Relaxed structures from a DFT study of the reaction O-SnI3* + H2O → O-SnI2(OH)* + HI (co-reactant's ligand exchange; following O-H* + SnI4 → O-SnI3* + HI; the grafted Sn is bonded to two O of the surface; one surface proton has also moved) on hydroxylated wurtzite ZnO(0001), with 5.6 bridging OH per nm²

They can include metastable forms and reference structures, such as a clean host or a free molecule. Learned potentials proposed many of the starting structures, and made any amorphous part.

A slab (H11I3O54SnZn48), relaxed in r2SCAN+rVV10 with the first 54 atoms held:
117
Lattice="11.174 0 0 -5.587 9.677 0 0 0 27.5" pbc="T T F"
H 0.863 1.576 6
H 6.45 1.576 6
H 0.863 4.802 6
H 6.45 4.801 6
H 0.863 8.027 6
H 6.45 8.027 6
O 0.86 1.577 6.964
O 6.447 1.577 6.964
O 3.672 3.197 6.997
O 9.259 3.197 6.997
O 0.86 4.803 6.964
O 6.447 4.803 6.964
O -1.915 6.423 6.997
O 3.672 6.423 6.997
O 0.86 8.028 6.964
O 6.447 8.029 6.964
O -1.915 9.648 6.997
O 3.672 9.649 6.997
Zn 4.475 1.585 7.592
Zn 10.062 1.585 7.592
Zn 1.898 3.19 7.625
Zn 7.486 3.19 7.625
Zn -1.112 4.81 7.592
Zn 4.475 4.81 7.592
Zn -3.689 6.416 7.625
Zn 1.899 6.416 7.625
Zn -1.112 8.036 7.592
Zn 4.475 8.036 7.592
Zn -3.689 9.642 7.625
Zn 1.898 9.642 7.625
O 4.606 1.587 9.586
O 10.193 1.587 9.586
O 1.751 3.179 9.559
O 7.339 3.179 9.559
O -0.981 4.812 9.586
O 4.606 4.812 9.586
O 1.752 6.405 9.559
O 7.339 6.405 9.559
O -0.981 8.038 9.586
O 4.606 8.038 9.586
O -3.836 9.63 9.559
O 1.751 9.63 9.559
Zn 3.638 3.2 10.166
Zn 9.225 3.2 10.166
Zn -1.949 6.425 10.166
Zn 3.638 6.425 10.166
Zn -1.949 9.651 10.166
Zn 3.638 9.651 10.166
Zn 0.864 1.565 10.272
Zn 6.451 1.565 10.272
Zn 0.864 4.791 10.272
Zn 6.451 4.79 10.272
Zn 0.864 8.016 10.272
Zn 6.451 8.016 10.272
O 9.193 0.001 12.143
O 3.606 3.16 12.138
O 9.206 3.237 12.139
O 3.611 6.418 12.121
O -1.966 9.597 12.132
O 0.862 1.557 12.224
O 6.454 1.591 12.225
O 0.897 4.774 12.238
O 6.433 4.832 12.204
O -1.96 6.419 12.161
O 6.432 7.994 12.2
O 0.885 8.054 12.242
Zn 4.546 1.542 12.731
Zn 10.135 1.617 12.744
Zn 4.538 4.795 12.727
Zn 4.541 8.04 12.73
Zn 7.365 3.234 12.844
Zn -1 4.826 12.794
Zn -1.009 8.015 12.815
Zn -3.804 9.591 12.837
Zn 1.802 3.146 12.919
Zn 1.802 6.418 12.874
Zn 7.376 6.416 12.921
Zn 1.799 9.675 12.925
O 4.525 1.442 14.676
O 10.12 1.718 14.698
O 4.456 4.749 14.656
O 4.459 8.07 14.657
O 7.334 3.319 14.802
O -0.911 4.838 14.76
O 1.828 6.418 14.847
O -0.954 8.002 14.784
O -3.827 9.504 14.784
O 7.406 0.126 14.939
O 1.811 3.031 14.933
O 7.36 6.417 14.878
Zn 9.207 3.298 15.337
Zn 9.322 0.047 15.385
Zn 0.77 1.408 15.407
Zn 6.335 1.726 15.396
Zn 3.738 3.099 15.404
Zn 0.921 4.759 15.428
Zn -1.942 6.419 15.439
Zn 3.704 6.411 15.39
Zn -1.973 9.553 15.386
Zn 6.243 4.858 15.537
Zn 0.917 8.087 15.472
Zn 6.249 7.991 15.569
O 10.959 0.065 16.653
O 5.397 3.069 16.679
O 5.313 6.414 16.67
O -2.069 3.673 17.322
O -1.719 6.136 17.353
O 1.003 8.164 17.372
H -1.886 4.706 17.452
H 10.952 0.17 17.609
H 5.208 2.867 17.602
H 5.198 6.402 17.625
H 8.26 3.481 17.74
I 1.504 4.655 18.007
I -2.172 9.646 18.024
Sn -0.349 7.163 18.271
I -0.46 7.052 20.945

A slab (H11I3O54SnZn48), relaxed in r2SCAN+rVV10 with the first 54 atoms held:
117
Lattice="11.174 0 0 -5.587 9.677 0 0 0 27.5" pbc="T T F"
H 0.863 1.576 6
H 6.45 1.576 6
H 0.863 4.802 6
H 6.45 4.802 6
H 0.863 8.027 6
H 6.45 8.027 6
O 0.86 1.577 6.964
O 6.447 1.577 6.964
O 3.672 3.197 6.997
O 9.259 3.197 6.997
O 0.86 4.803 6.964
O 6.447 4.803 6.964
O -1.915 6.423 6.997
O 3.672 6.423 6.997
O 0.86 8.028 6.964
O 6.447 8.029 6.964
O -1.915 9.648 6.997
O 3.672 9.648 6.997
Zn 4.475 1.585 7.592
Zn 10.062 1.585 7.592
Zn 1.898 3.19 7.626
Zn 7.486 3.19 7.626
Zn -1.112 4.81 7.592
Zn 4.475 4.81 7.592
Zn -3.688 6.416 7.626
Zn 1.898 6.416 7.626
Zn -1.112 8.036 7.592
Zn 4.475 8.036 7.592
Zn -3.688 9.642 7.626
Zn 1.898 9.642 7.626
O 4.606 1.587 9.586
O 10.193 1.587 9.586
O 1.752 3.179 9.559
O 7.339 3.179 9.559
O -0.981 4.812 9.586
O 4.606 4.812 9.586
O 1.752 6.405 9.559
O 7.339 6.405 9.559
O -0.981 8.038 9.586
O 4.606 8.038 9.586
O -3.836 9.63 9.559
O 1.752 9.63 9.559
Zn 3.638 3.2 10.166
Zn 9.225 3.2 10.166
Zn -1.949 6.425 10.166
Zn 3.638 6.425 10.166
Zn -1.949 9.651 10.166
Zn 3.638 9.651 10.166
Zn 0.864 1.565 10.272
Zn 6.451 1.565 10.272
Zn 0.864 4.791 10.272
Zn 6.451 4.79 10.272
Zn 0.864 8.016 10.272
Zn 6.451 8.016 10.272
O 9.194 0.001 12.143
O 3.605 3.159 12.137
O 9.206 3.237 12.14
O 3.61 6.418 12.12
O -1.966 9.597 12.131
O 0.862 1.557 12.224
O 6.454 1.592 12.224
O 0.897 4.774 12.238
O 6.432 4.831 12.203
O -1.96 6.419 12.16
O 6.433 7.994 12.199
O 0.885 8.054 12.241
Zn 4.547 1.542 12.73
Zn 10.135 1.617 12.745
Zn 4.538 4.794 12.727
Zn 4.542 8.039 12.727
Zn 7.365 3.234 12.846
Zn -0.999 4.826 12.795
Zn -1.01 8.015 12.814
Zn -3.804 9.591 12.837
Zn 1.801 3.146 12.921
Zn 1.801 6.419 12.874
Zn 7.376 6.416 12.921
Zn 1.799 9.676 12.923
O 4.525 1.441 14.674
O 10.121 1.717 14.701
O 4.456 4.746 14.656
O 4.459 8.067 14.654
O 7.335 3.319 14.803
O -0.909 4.838 14.761
O 1.827 6.419 14.846
O -0.954 8.003 14.783
O -3.827 9.505 14.783
O 7.406 0.126 14.936
O 1.81 3.031 14.935
O 7.361 6.417 14.878
Zn 9.208 3.298 15.338
Zn 9.321 0.044 15.383
Zn 0.769 1.406 15.408
Zn 6.335 1.724 15.398
Zn 3.736 3.097 15.405
Zn 0.922 4.761 15.432
Zn -1.941 6.421 15.441
Zn 3.705 6.408 15.388
Zn -1.974 9.554 15.385
Zn 6.244 4.856 15.538
Zn 0.916 8.088 15.469
Zn 6.249 7.989 15.567
O 10.958 0.055 16.651
O 5.395 3.062 16.68
O 5.313 6.409 16.669
O -2.055 3.68 17.323
O -1.713 6.141 17.353
O 0.998 8.182 17.369
H -1.875 4.714 17.454
H 10.947 0.141 17.609
H 5.207 2.856 17.603
H 5.198 6.393 17.624
H 8.288 3.477 17.764
I 1.519 4.68 18.007
I -2.186 9.649 18.023
Sn -0.349 7.178 18.272
I -0.454 7.06 20.945

A slab (H11I3O54SnZn48), relaxed in r2SCAN+rVV10 with the first 54 atoms held:
117
Lattice="11.174 0 0 -5.587 9.677 0 0 0 32.5" pbc="T T F"
H 0.863 1.576 6
H 6.45 1.576 6
H 0.863 4.802 6
H 6.45 4.802 6
H 0.863 8.027 6
H 6.45 8.027 6
O 0.86 1.577 6.964
O 6.447 1.577 6.964
O 3.672 3.197 6.997
O 9.259 3.197 6.997
O 0.86 4.803 6.964
O 6.447 4.803 6.964
O -1.915 6.423 6.997
O 3.672 6.423 6.997
O 0.86 8.028 6.964
O 6.447 8.029 6.964
O -1.915 9.648 6.997
O 3.672 9.648 6.997
Zn 4.475 1.585 7.592
Zn 10.062 1.585 7.592
Zn 1.898 3.19 7.626
Zn 7.486 3.19 7.626
Zn -1.112 4.81 7.592
Zn 4.475 4.81 7.592
Zn -3.688 6.416 7.626
Zn 1.898 6.416 7.626
Zn -1.112 8.036 7.592
Zn 4.475 8.036 7.592
Zn -3.688 9.642 7.626
Zn 1.898 9.642 7.626
O 4.606 1.587 9.586
O 10.193 1.587 9.586
O 1.752 3.179 9.559
O 7.339 3.179 9.559
O -0.981 4.812 9.586
O 4.606 4.812 9.586
O 1.752 6.405 9.559
O 7.339 6.405 9.559
O -0.981 8.038 9.586
O 4.606 8.038 9.586
O -3.836 9.63 9.559
O 1.752 9.63 9.559
Zn 3.638 3.2 10.166
Zn 9.225 3.2 10.166
Zn -1.949 6.425 10.166
Zn 3.638 6.425 10.166
Zn -1.949 9.651 10.166
Zn 3.638 9.651 10.166
Zn 0.864 1.565 10.272
Zn 6.451 1.565 10.272
Zn 0.864 4.791 10.272
Zn 6.451 4.79 10.272
Zn 0.864 8.016 10.272
Zn 6.451 8.016 10.272
O 9.195 0.001 12.142
O 3.606 3.16 12.137
O 9.207 3.236 12.14
O 3.61 6.416 12.119
O -1.965 9.598 12.132
O 0.862 1.558 12.224
O 6.455 1.592 12.224
O 0.896 4.773 12.238
O 6.434 4.831 12.203
O -1.96 6.419 12.16
O 6.432 7.994 12.199
O 0.885 8.055 12.242
Zn 4.546 1.544 12.73
Zn 10.135 1.616 12.745
Zn 4.54 4.794 12.727
Zn 4.54 8.037 12.727
Zn 7.367 3.233 12.846
Zn -1 4.827 12.797
Zn -1.009 8.015 12.813
Zn -3.804 9.591 12.836
Zn 1.802 3.146 12.921
Zn 1.8 6.417 12.873
Zn 7.377 6.417 12.92
Zn 1.8 9.676 12.922
O 4.525 1.442 14.674
O 10.122 1.716 14.701
O 4.456 4.748 14.655
O 4.458 8.066 14.653
O 7.335 3.318 14.804
O -0.91 4.838 14.762
O 1.826 6.42 14.845
O -0.956 8.002 14.783
O -3.828 9.505 14.783
O 7.409 0.125 14.934
O 1.812 3.031 14.935
O 7.361 6.416 14.878
Zn 9.208 3.297 15.337
Zn 9.323 0.042 15.385
Zn 0.77 1.408 15.404
Zn 6.336 1.721 15.394
Zn 3.738 3.099 15.409
Zn 0.922 4.761 15.432
Zn -1.941 6.42 15.443
Zn 3.703 6.408 15.388
Zn -1.974 9.554 15.383
Zn 6.242 4.856 15.536
Zn 0.914 8.089 15.468
Zn 6.247 7.988 15.568
O 10.954 0.054 16.65
O 5.39 3.066 16.679
O 5.312 6.409 16.668
O -2.055 3.674 17.325
O -1.707 6.141 17.355
O 1.003 8.184 17.367
H -1.871 4.703 17.454
H 10.938 0.139 17.608
H 5.202 2.863 17.602
H 5.199 6.394 17.623
H 8.282 3.48 17.759
I 1.529 4.682 18.007
I -2.18 9.648 18.022
Sn -0.345 7.181 18.27
I -0.452 7.064 20.944

A slab (H13I3O55SnZn48), relaxed in r2SCAN+rVV10 with the first 54 atoms held:
120
Lattice="11.174 0 0 -5.587 9.677 0 0 0 32.5" pbc="T T F"
H 0.863 1.576 6
H 6.45 1.576 6
H 0.863 4.802 6
H 6.45 4.802 6
H 0.863 8.027 6
H 6.45 8.027 6
O 0.86 1.577 6.964
O 6.447 1.577 6.964
O 3.672 3.197 6.997
O 9.259 3.197 6.997
O 0.86 4.803 6.964
O 6.447 4.803 6.964
O -1.915 6.423 6.997
O 3.672 6.423 6.997
O 0.86 8.028 6.964
O 6.447 8.029 6.964
O -1.915 9.648 6.997
O 3.672 9.648 6.997
Zn 4.475 1.585 7.592
Zn 10.062 1.585 7.592
Zn 1.898 3.19 7.626
Zn 7.486 3.19 7.626
Zn -1.112 4.81 7.592
Zn 4.475 4.81 7.592
Zn -3.688 6.416 7.626
Zn 1.898 6.416 7.626
Zn -1.112 8.036 7.592
Zn 4.475 8.036 7.592
Zn -3.688 9.642 7.626
Zn 1.898 9.642 7.626
O 4.606 1.587 9.586
O 10.193 1.587 9.586
O 1.752 3.179 9.559
O 7.339 3.179 9.559
O -0.981 4.812 9.586
O 4.606 4.812 9.586
O 1.752 6.405 9.559
O 7.339 6.405 9.559
O -0.981 8.038 9.586
O 4.606 8.038 9.586
O -3.836 9.63 9.559
O 1.752 9.63 9.559
Zn 3.638 3.2 10.166
Zn 9.225 3.2 10.166
Zn -1.949 6.425 10.166
Zn 3.638 6.425 10.166
Zn -1.949 9.651 10.166
Zn 3.638 9.651 10.166
Zn 0.864 1.565 10.272
Zn 6.451 1.565 10.272
Zn 0.864 4.791 10.272
Zn 6.451 4.79 10.272
Zn 0.864 8.016 10.272
Zn 6.451 8.016 10.272
O 9.194 0.004 12.131
O 3.615 3.144 12.143
O 9.188 3.239 12.143
O 3.606 6.424 12.113
O -1.951 9.621 12.149
O 0.862 1.558 12.223
O 6.453 1.596 12.22
O 0.895 4.773 12.24
O 6.442 4.813 12.203
O -1.968 6.424 12.162
O 0.874 8.045 12.238
O 6.442 7.994 12.198
Zn 10.129 1.622 12.724
Zn 4.542 4.795 12.702
Zn 4.545 8.046 12.705
Zn 4.574 1.552 12.803
Zn -1.008 4.824 12.779
Zn -1.017 8.018 12.813
Zn -3.798 9.593 12.827
Zn 7.378 0.001 12.909
Zn 1.81 3.146 12.909
Zn 7.351 3.216 12.901
Zn 1.801 6.419 12.867
Zn 7.364 6.402 12.92
O 4.439 4.79 14.615
O 4.477 8.092 14.627
O 10.128 1.721 14.679
O -0.921 4.844 14.748
O 4.579 1.473 14.764
O -0.977 7.998 14.795
O -3.82 9.515 14.782
O 7.41 0.08 14.883
O 1.807 3.044 14.93
O 7.336 3.302 14.863
O 1.821 6.422 14.851
O 7.331 6.403 14.877
Zn 9.305 0.055 15.338
Zn 9.207 3.294 15.326
Zn 0.768 1.415 15.382
Zn 3.724 3.149 15.413
Zn 0.912 4.766 15.405
Zn -1.973 6.407 15.419
Zn 3.712 6.442 15.354
Zn 0.91 8.088 15.422
Zn -1.964 9.58 15.366
Zn 6.372 1.734 15.622
Zn 6.204 4.862 15.579
Zn 6.249 8.003 15.552
O 10.929 0.116 16.65
O 5.262 3.331 16.69
O 5.28 6.498 16.67
O -1.782 6.107 17.338
O -1.912 3.563 17.368
O 0.897 8.208 17.366
O 6.822 1.063 17.53
H -1.873 4.596 17.462
H 6.745 0.047 17.591
H 10.976 0.115 17.61
H 5.216 3.172 17.637
H 5.174 6.469 17.625
H -1.059 3.292 17.738
H 7.643 1.359 17.936
I 1.423 4.688 18.024
I -2.318 9.578 18.04
Sn -0.505 7.226 18.262
I -0.456 7.11 20.941

A slab (H13I3O55SnZn48), relaxed in r2SCAN+rVV10 with the first 54 atoms held:
120
Lattice="11.174 0 0 -5.587 9.677 0 0 0 32.5" pbc="T T F"
H 0.863 1.576 6
H 6.45 1.576 6
H 0.863 4.802 6
H 6.45 4.802 6
H 0.863 8.027 6
H 6.45 8.027 6
O 0.86 1.577 6.964
O 6.447 1.577 6.964
O 3.672 3.197 6.997
O 9.259 3.197 6.997
O 0.86 4.803 6.964
O 6.447 4.803 6.964
O -1.915 6.423 6.997
O 3.672 6.423 6.997
O 0.86 8.028 6.964
O 6.447 8.029 6.964
O -1.915 9.648 6.997
O 3.672 9.648 6.997
Zn 4.475 1.585 7.592
Zn 10.062 1.585 7.592
Zn 1.898 3.19 7.626
Zn 7.486 3.19 7.626
Zn -1.112 4.81 7.592
Zn 4.475 4.81 7.592
Zn -3.688 6.416 7.626
Zn 1.898 6.416 7.626
Zn -1.112 8.036 7.592
Zn 4.475 8.036 7.592
Zn -3.688 9.642 7.626
Zn 1.898 9.642 7.626
O 4.606 1.587 9.586
O 10.193 1.587 9.586
O 1.752 3.179 9.559
O 7.339 3.179 9.559
O -0.981 4.812 9.586
O 4.606 4.812 9.586
O 1.752 6.405 9.559
O 7.339 6.405 9.559
O -0.981 8.038 9.586
O 4.606 8.038 9.586
O -3.836 9.63 9.559
O 1.752 9.63 9.559
Zn 3.638 3.2 10.166
Zn 9.225 3.2 10.166
Zn -1.949 6.425 10.166
Zn 3.638 6.425 10.166
Zn -1.949 9.651 10.166
Zn 3.638 9.651 10.166
Zn 0.864 1.565 10.272
Zn 6.451 1.565 10.272
Zn 0.864 4.791 10.272
Zn 6.451 4.79 10.272
Zn 0.864 8.016 10.272
Zn 6.451 8.016 10.272
O 9.222 0.004 12.121
O 3.611 3.149 12.144
O 9.185 3.245 12.145
O 3.6 6.428 12.112
O -1.95 9.627 12.15
O 0.867 1.565 12.226
O 6.454 1.586 12.231
O 0.893 4.767 12.243
O 6.432 4.825 12.202
O -1.969 6.42 12.165
O 0.86 8.029 12.228
O 6.458 7.99 12.197
Zn 10.136 1.631 12.731
Zn 4.534 4.801 12.71
Zn 4.561 8.037 12.7
Zn 4.561 1.559 12.801
Zn -1.005 4.828 12.794
Zn -1.03 8.018 12.823
Zn -3.799 9.597 12.834
Zn 1.815 9.64 12.845
Zn 1.811 3.148 12.934
Zn 7.347 3.234 12.876
Zn 1.797 6.413 12.873
Zn 7.369 6.401 12.941
O 4.428 4.8 14.621
O 4.503 8.079 14.616
O 10.114 1.741 14.683
O 4.584 1.504 14.779
O -0.93 4.846 14.767
O 1.81 6.424 14.848
O -0.99 8.018 14.797
O -3.818 9.525 14.782
O 1.884 9.674 14.818
O 7.285 3.298 14.851
O 7.33 6.38 14.9
O 1.811 3.049 14.959
Zn 9.35 0.042 15.34
Zn 6.464 1.599 15.347
Zn 9.178 3.305 15.334
Zn 0.76 1.423 15.402
Zn 0.902 4.764 15.432
Zn 3.702 6.456 15.361
Zn 0.901 8.068 15.446
Zn -1.968 9.597 15.402
Zn 3.738 3.164 15.467
Zn -1.972 6.421 15.451
Zn 6.172 4.845 15.602
Zn 6.265 7.997 15.562
O 10.944 0.09 16.636
O 5.265 6.518 16.69
O 5.1 3.486 16.918
O -2.008 3.622 17.33
O 0.799 8.404 17.349
O 6.685 1.363 17.352
O -1.752 6.157 17.368
H 6.479 0.4 17.543
H -1.905 4.632 17.497
H 10.91 0.195 17.591
H 5.938 1.946 17.611
H 4.707 4.005 17.629
H 5.147 6.588 17.641
H 8.386 3.295 17.792
I 1.514 4.915 18.022
I -2.382 9.638 18.045
Sn -0.469 7.284 18.277
I -0.463 7.242 20.956

A slab (H12I2O55SnZn48), relaxed in r2SCAN+rVV10 with the first 54 atoms held:
118
Lattice="11.174 0 0 -5.587 9.677 0 0 0 32.5" pbc="T T F"
H 0.863 1.576 6
H 6.45 1.576 6
H 0.863 4.802 6
H 6.45 4.802 6
H 0.863 8.027 6
H 6.45 8.027 6
O 0.86 1.577 6.964
O 6.447 1.577 6.964
O 3.672 3.197 6.997
O 9.259 3.197 6.997
O 0.86 4.803 6.964
O 6.447 4.803 6.964
O -1.915 6.423 6.997
O 3.672 6.423 6.997
O 0.86 8.028 6.964
O 6.447 8.029 6.964
O -1.915 9.648 6.997
O 3.672 9.648 6.997
Zn 4.475 1.585 7.592
Zn 10.062 1.585 7.592
Zn 1.898 3.19 7.626
Zn 7.486 3.19 7.626
Zn -1.112 4.81 7.592
Zn 4.475 4.81 7.592
Zn -3.688 6.416 7.626
Zn 1.898 6.416 7.626
Zn -1.112 8.036 7.592
Zn 4.475 8.036 7.592
Zn -3.688 9.642 7.626
Zn 1.898 9.642 7.626
O 4.606 1.587 9.586
O 10.193 1.587 9.586
O 1.752 3.179 9.559
O 7.339 3.179 9.559
O -0.981 4.812 9.586
O 4.606 4.812 9.586
O 1.752 6.405 9.559
O 7.339 6.405 9.559
O -0.981 8.038 9.586
O 4.606 8.038 9.586
O -3.836 9.63 9.559
O 1.752 9.63 9.559
Zn 3.638 3.2 10.166
Zn 9.225 3.2 10.166
Zn -1.949 6.425 10.166
Zn 3.638 6.425 10.166
Zn -1.949 9.651 10.166
Zn 3.638 9.651 10.166
Zn 0.864 1.565 10.272
Zn 6.451 1.565 10.272
Zn 0.864 4.791 10.272
Zn 6.451 4.79 10.272
Zn 0.864 8.016 10.272
Zn 6.451 8.016 10.272
O 9.191 0.004 12.143
O 3.605 3.156 12.138
O 9.209 3.234 12.137
O 3.609 6.419 12.12
O -1.963 9.599 12.133
O 0.864 1.557 12.227
O 6.455 1.593 12.225
O 0.899 4.775 12.238
O 6.432 4.827 12.2
O -1.964 6.42 12.159
O 6.432 7.998 12.199
O 0.885 8.053 12.244
Zn 4.55 1.543 12.737
Zn 10.136 1.616 12.746
Zn 4.538 4.794 12.724
Zn 4.54 8.043 12.722
Zn 7.369 3.234 12.849
Zn -1 4.825 12.784
Zn -1.011 8.013 12.815
Zn -3.8 9.591 12.838
Zn 7.383 0 12.928
Zn 1.802 3.148 12.92
Zn 1.802 6.419 12.878
Zn 7.368 6.412 12.915
O 4.453 4.75 14.649
O 4.457 8.076 14.649
O 4.534 1.444 14.684
O 10.129 1.711 14.703
O -0.914 4.84 14.746
O 7.355 3.324 14.802
O -0.96 7.998 14.784
O -3.818 9.506 14.788
O 7.402 0.128 14.943
O 1.809 3.039 14.941
O 1.827 6.412 14.855
O 7.336 6.413 14.868
Zn 9.217 3.294 15.35
Zn 9.316 0.045 15.384
Zn 0.776 1.404 15.399
Zn 6.348 1.743 15.408
Zn 3.733 3.102 15.403
Zn 0.911 4.764 15.428
Zn -1.963 6.412 15.419
Zn 3.709 6.413 15.375
Zn -1.964 9.554 15.386
Zn 0.913 8.088 15.476
Zn 6.238 4.845 15.562
Zn 6.245 7.988 15.56
O 10.956 0.06 16.656
O 5.378 3.103 16.654
O 5.298 6.419 16.671
O -2.057 3.639 17.338
O -1.813 6.125 17.332
H -1.936 4.685 17.436
O 0.974 8.121 17.373
H 10.969 0.082 17.617
H 5.302 2.966 17.604
H 5.196 6.401 17.628
H -1.328 3.268 17.851
I -2.188 9.646 18.045
I 1.349 4.61 18.06
Sn -0.42 7.139 18.232
O -0.489 6.986 20.185
H -0.776 7.815 20.582

A slab (H12I2O55SnZn48), relaxed in r2SCAN+rVV10 with the first 54 atoms held:
118
Lattice="11.174 0 0 -5.587 9.677 0 0 0 32.5" pbc="T T F"
H 0.863 1.576 6
H 6.45 1.576 6
H 0.863 4.802 6
H 6.45 4.802 6
H 0.863 8.027 6
H 6.45 8.027 6
O 0.86 1.577 6.964
O 6.447 1.577 6.964
O 3.672 3.197 6.997
O 9.259 3.197 6.997
O 0.86 4.803 6.964
O 6.447 4.803 6.964
O -1.915 6.423 6.997
O 3.672 6.423 6.997
O 0.86 8.028 6.964
O 6.447 8.029 6.964
O -1.915 9.648 6.997
O 3.672 9.648 6.997
Zn 4.475 1.585 7.592
Zn 10.062 1.585 7.592
Zn 1.898 3.19 7.626
Zn 7.486 3.19 7.626
Zn -1.112 4.81 7.592
Zn 4.475 4.81 7.592
Zn -3.688 6.416 7.626
Zn 1.898 6.416 7.626
Zn -1.112 8.036 7.592
Zn 4.475 8.036 7.592
Zn -3.688 9.642 7.626
Zn 1.898 9.642 7.626
O 4.606 1.587 9.586
O 10.193 1.587 9.586
O 1.752 3.179 9.559
O 7.339 3.179 9.559
O -0.981 4.812 9.586
O 4.606 4.812 9.586
O 1.752 6.405 9.559
O 7.339 6.405 9.559
O -0.981 8.038 9.586
O 4.606 8.038 9.586
O -3.836 9.63 9.559
O 1.752 9.63 9.559
Zn 3.638 3.2 10.166
Zn 9.225 3.2 10.166
Zn -1.949 6.425 10.166
Zn 3.638 6.425 10.166
Zn -1.949 9.651 10.166
Zn 3.638 9.651 10.166
Zn 0.864 1.565 10.272
Zn 6.451 1.565 10.272
Zn 0.864 4.791 10.272
Zn 6.451 4.79 10.272
Zn 0.864 8.016 10.272
Zn 6.451 8.016 10.272
O 9.196 0.002 12.142
O 3.604 3.158 12.139
O 9.206 3.236 12.139
O 3.61 6.417 12.121
O -1.966 9.596 12.13
O 0.863 1.559 12.226
O 6.453 1.593 12.223
O 0.898 4.773 12.239
O 6.432 4.831 12.203
O -1.959 6.417 12.159
O 6.433 7.998 12.199
O 0.885 8.053 12.242
Zn 4.546 1.54 12.729
Zn 10.136 1.618 12.748
Zn 4.538 4.793 12.726
Zn 4.542 8.04 12.726
Zn 7.365 3.234 12.846
Zn -1 4.824 12.794
Zn -1.011 8.015 12.814
Zn -3.802 9.593 12.84
Zn 7.387 0 12.918
Zn 1.801 3.146 12.927
Zn 1.801 6.417 12.876
Zn 7.376 6.417 12.914
O 4.525 1.434 14.673
O 10.123 1.719 14.703
O 4.456 4.743 14.656
O 4.46 8.069 14.653
O 7.331 3.321 14.803
O -0.911 4.835 14.758
O -0.956 8.001 14.781
O -3.822 9.509 14.787
O 7.41 0.132 14.928
O 1.811 3.037 14.95
O 1.828 6.414 14.851
O 7.355 6.422 14.869
Zn 9.204 3.297 15.346
Zn 9.321 0.045 15.382
Zn 0.769 1.406 15.411
Zn 6.334 1.723 15.397
Zn 3.743 3.091 15.402
Zn 0.918 4.762 15.431
Zn -1.947 6.419 15.434
Zn 3.707 6.409 15.383
Zn -1.97 9.549 15.397
Zn 6.246 4.861 15.532
Zn 0.918 8.095 15.463
Zn 6.249 7.993 15.567
O 10.957 0.051 16.651
O 5.386 3.051 16.683
O 5.314 6.405 16.666
O -2.067 3.689 17.318
O -1.74 6.136 17.344
H -1.896 4.74 17.441
O 0.995 8.196 17.356
H 10.949 0.132 17.609
H 5.198 2.822 17.6
H 5.205 6.383 17.622
H 8.279 3.478 17.761
I -2.185 9.655 18.038
I 1.452 4.701 18.053
Sn -0.314 7.118 18.238
O -0.421 7.045 20.193
H -0.784 7.868 20.538

A slab (H12I2O55SnZn48), relaxed in r2SCAN+rVV10 with the first 54 atoms held:
118
Lattice="11.174 0 0 -5.587 9.677 0 0 0 32.5" pbc="T T F"
H 0.863 1.576 6
H 6.45 1.576 6
H 0.863 4.802 6
H 6.45 4.802 6
H 0.863 8.027 6
H 6.45 8.027 6
O 0.86 1.577 6.964
O 6.447 1.577 6.964
O 3.672 3.197 6.997
O 9.259 3.197 6.997
O 0.86 4.803 6.964
O 6.447 4.803 6.964
O -1.915 6.423 6.997
O 3.672 6.423 6.997
O 0.86 8.028 6.964
O 6.447 8.029 6.964
O -1.915 9.648 6.997
O 3.672 9.648 6.997
Zn 4.475 1.585 7.592
Zn 10.062 1.585 7.592
Zn 1.898 3.19 7.626
Zn 7.486 3.19 7.626
Zn -1.112 4.81 7.592
Zn 4.475 4.81 7.592
Zn -3.688 6.416 7.626
Zn 1.898 6.416 7.626
Zn -1.112 8.036 7.592
Zn 4.475 8.036 7.592
Zn -3.688 9.642 7.626
Zn 1.898 9.642 7.626
O 4.606 1.587 9.586
O 10.193 1.587 9.586
O 1.752 3.179 9.559
O 7.339 3.179 9.559
O -0.981 4.812 9.586
O 4.606 4.812 9.586
O 1.752 6.405 9.559
O 7.339 6.405 9.559
O -0.981 8.038 9.586
O 4.606 8.038 9.586
O -3.836 9.63 9.559
O 1.752 9.63 9.559
Zn 3.638 3.2 10.166
Zn 9.225 3.2 10.166
Zn -1.949 6.425 10.166
Zn 3.638 6.425 10.166
Zn -1.949 9.651 10.166
Zn 3.638 9.651 10.166
Zn 0.864 1.565 10.272
Zn 6.451 1.565 10.272
Zn 0.864 4.791 10.272
Zn 6.451 4.79 10.272
Zn 0.864 8.016 10.272
Zn 6.451 8.016 10.272
O 9.195 0.001 12.142
O 3.605 3.158 12.138
O 9.206 3.237 12.139
O 3.612 6.418 12.12
O -1.965 9.597 12.133
O 0.863 1.558 12.225
O 6.452 1.593 12.224
O 0.898 4.774 12.237
O 6.432 4.83 12.203
O -1.959 6.419 12.16
O 6.432 7.997 12.2
O 0.885 8.055 12.241
Zn 4.545 1.542 12.735
Zn 10.135 1.617 12.743
Zn 4.537 4.794 12.728
Zn 4.541 8.039 12.729
Zn 7.365 3.234 12.846
Zn -0.998 4.824 12.793
Zn -1.009 8.014 12.817
Zn -3.803 9.592 12.84
Zn 7.386 0 12.919
Zn 1.801 3.147 12.922
Zn 1.802 6.419 12.872
Zn 7.375 6.416 12.915
O 4.522 1.441 14.682
O 10.121 1.716 14.697
O 4.457 4.747 14.657
O 4.459 8.068 14.656
O 7.336 3.32 14.804
O -0.907 4.835 14.757
O 1.829 6.419 14.843
O -0.952 8.001 14.787
O -3.825 9.508 14.789
O 7.409 0.133 14.93
O 1.808 3.035 14.939
O 7.357 6.418 14.87
Zn 9.208 3.296 15.339
Zn 9.321 0.045 15.382
Zn 0.767 1.411 15.406
Zn 6.335 1.726 15.397
Zn 3.735 3.101 15.41
Zn 0.922 4.765 15.436
Zn -1.946 6.414 15.431
Zn 3.704 6.408 15.392
Zn -1.972 9.55 15.389
Zn 6.245 4.858 15.536
Zn 0.926 8.092 15.467
Zn 6.249 7.99 15.566
O 10.956 0.061 16.652
O 5.391 3.063 16.681
O 5.318 6.411 16.669
O -2.029 3.673 17.321
O -1.726 6.131 17.342
H -1.861 4.716 17.446
O 1.017 8.187 17.364
H 10.941 0.15 17.61
H 5.21 2.867 17.607
H 5.207 6.39 17.624
H 8.324 3.462 17.776
I 1.556 4.695 18.014
I -2.184 9.605 18.047
Sn -0.377 7.208 18.232
O -0.494 7.083 20.184
H 0.362 6.852 20.561
